Calculated properties

[r²SCAN] orthorhombic W₂AlB₂ in #65: elastic shear modulus = 153 GPa, Young modulus = 387 GPa
[r²SCAN] tetragonal MnNi₃ in #139: elastic shear modulus = 89 GPa, Young modulus = 230 GPa
[r2SCAN+U+rVV10] monoclinic Co₆O₇ in #12: elastic shear modulus = 47 GPa, Young modulus = 127 GPa
[r²SCAN] monoclinic ordered LaGe₀.₅Si₀.₅ in #11: elastic shear modulus = 42 GPa, Young modulus = 104 GPa
[r²SCAN] triclinic Ra₂Hf₆N₉ in #2: elastic shear modulus = 61 GPa, Young modulus = 159 GPa
[r²SCAN] Zr4TaC5 in I4/m: elastic shear modulus = 192 GPa, Young modulus = 460 GPa
[r2SCAN+rVV10] trigonal PrClF₂ in #164: elastic shear modulus = 23 GPa, Young modulus = 60 GPa
[r²SCAN] Cu3ZnAl2 in P-3m1: elastic shear modulus = 53 GPa, Young modulus = 140 GPa
[r²SCAN] Y2Mg3N4 in P63/mmc: elastic shear modulus = 103 GPa, Young modulus = 247 GPa
[r²SCAN] orthorhombic RuOs₃Al₄Si₂ in #38: elastic shear modulus = 153 GPa, Young modulus = 376 GPa
[r²SCAN] monoclinic germanium monoarsenide in #12: elastic shear modulus = 14 GPa, Young modulus = 34 GPa
[r²SCAN] orthorhombic Y₅PdGe₂ in #63: elastic shear modulus = 40 GPa, Young modulus = 101 GPa
[r2SCAN+U] orthorhombic KAgMo₃O₁₀ in #62: elastic shear modulus = 25 GPa, Young modulus = 62 GPa
[r²SCAN] tetragonal SrLaSc₃RuSn₂ in #123: elastic shear modulus = 38 GPa, Young modulus = 95 GPa
[r²SCAN] monoclinic Ni₁₆TlGe₁₅ in #6: elastic shear modulus = 63 GPa, Young modulus = 165 GPa
[r²SCAN] Heusler Pd₂TiIn: elastic shear modulus = 32 GPa, Young modulus = 90 GPa
[r²SCAN] Sr3AlO4F in I4/mcm: elastic shear modulus = 61 GPa, Young modulus = 153 GPa
[r²SCAN] tetragonal Ir₆Zn in #139: elastic shear modulus = 168 GPa, Young modulus = 427 GPa
[r²SCAN] tetragonal RaLa₉Ge₂S₈ in #129: elastic shear modulus = 35 GPa, Young modulus = 90 GPa
[r²SCAN] triclinic CeTi₁₄Sn₄TcO₄₀ in #2: elastic shear modulus = 97 GPa, Young modulus = 248 GPa
[r²SCAN] austinite (calcium zinc arsenate hydroxide): elastic shear modulus = 48 GPa, Young modulus = 122 GPa
[r²SCAN] InGaO₃ II: elastic shear modulus = 83 GPa, Young modulus = 219 GPa
[r²SCAN] triclinic Ga₂Si₃O₉ in #2: elastic shear modulus = 140 GPa, Young modulus = 355 GPa
[r2SCAN+U] NbWO5 in Pnma: elastic shear modulus = 52 GPa, Young modulus = 141 GPa
[r2SCAN+rVV10] Pb3Zr2TiO12 in Pc: elastic shear modulus = 52 GPa, Young modulus = 139 GPa
[GGA-PBEsol] monoclinic La₅Se₂S₅ in #12: elastic shear modulus = 29 GPa, Young modulus = 77 GPa
[r²SCAN] monoclinic MgAlBO₄ in #11: elastic shear modulus = 124 GPa, Young modulus = 305 GPa
[r²SCAN] tetragonal Ga₂BAs₃ in #136: elastic shear modulus = 50 GPa, Young modulus = 124 GPa
[r²SCAN] rhombohedral WP₈O₁₄ in #166: elastic shear modulus = 39 GPa, Young modulus = 88 GPa
[r2SCAN+rVV10] rhombohedral BeGaPSe in #160: elastic shear modulus = 54 GPa, Young modulus = 133 GPa
[r²SCAN] rhombohedral YHf₂N₂ in #166: elastic shear modulus = 127 GPa, Young modulus = 309 GPa
[r²SCAN] Mn2Fe3AlB4 in Pmmm: elastic shear modulus = 153 GPa, Young modulus = 373 GPa